We ran PBEsol on Y4PdAuPb2 in P-1 (2 + 2 superlattice) and found that its calculated band gap is 0.00 eV.

We ran HSE06 on TiMoCu in P4/nmm and found that its calculated band gap is 0.00 eV.

We ran LDA on LuTaS₄ in P2/m (remark: doubtful: the gap is so narrow that the bands may be crossed or inverted) and found that its calculated band gap is 0.09 eV.

We ran SCAN on Ag₂GeSTe₂ in Cmc2₁ and found that its calculated band gap is 0.15 eV.

When LiCuAl2Se4 in I-4 is calculated with DD-PBE0, the calculated band gap is 2.95 eV.

When HfZrCu₂SnSiP₂ in P4̄m2 (periodic 2/2 multilayer) is calculated with MS1, the calculated band gap is 0.00 eV.

We ran SOGGA on Hf₂C in P3̄m1 and found that its calculated band gap is 0.00 eV.

When MnPd₂Si in Cmcm is calculated with MGGAC, the calculated band gap is 0.00 eV.